Computed values

Q: What does HSE06+D3(BJ) give for a 2D sheet of NbMo2Se6 (niobium molybdenum selenide) [Cm, monoclinic] (1 layer)?
A: The E_vac − E_F is 5.59 eV.

Q: What does DFT-PBEsol give for a vanadium-on-Zr substitution in a sheet of Hf3Zr2Se10 (hafnium zirconium selenide) (1 in 4)?
A: The E_vac − E_F is 5.40 eV.

Task: estimate the optPBE-vdW result for the (101) surface of Ti4CuBi2 [I4/mcm] (10.9 Å film).
Answer: E_vac − E_F 3.97 eV

Task: estimate the SCAN+rVV10 result for intermetallic MgScGa (10-10) [P63/mmc, hexagonal] (16.4 Å film).
Answer: E_vac − E_F 3.91 eV

Q: What does DFT-r2SCAN give for intermetallic PdCuIn4 (100) [I422, tetragonal] (13.2 Å film)?
A: The E_vac − E_F is 4.17 eV.

Task: estimate the DFT-PBEsol result for the (100) surface of Co2Ge [Pnma] (4.9 Å film).
Answer: E_vac − E_F 4.54 eV

Q: What does HSE12s give for the (001) surface of ScCr2Te4 [C2/m] (12.2 Å film)?
A: The E_vac − E_F is 5.12 eV.

Task: estimate the DFT (LDA) result for intermetallic NbPd4 (100) [I4/m, tetragonal] (15.6 Å film).
Answer: E_vac − E_F 4.81 eV

Task: estimate the DFT (LDA) result for a sheet of NbCoTe2 [P3m1] (3 layers) (remark: doubtful).
Answer: E_vac − E_F 4.97 eV

Q: What does DFT-HSE06 give for the (100) surface of NbNi8 [I4/mmm] (11.2 Å film) (remark: doubtful)?
A: The E_vac − E_F is 4.37 eV.

Q: What does DFT-r2SCAN give for L12 FePd3 (311) [Pm-3m, cubic] (5.8 Å film)?
A: The E_vac − E_F is 4.47 eV.

Q: What does MS0 give for a (100) surface slab of V2WSi2 (vanadium tungsten silicide) (about 10 Å thick (on the ordered crystal's own axes), with Ta for the outermost V)?
A: The E_vac − E_F is 4.33 eV.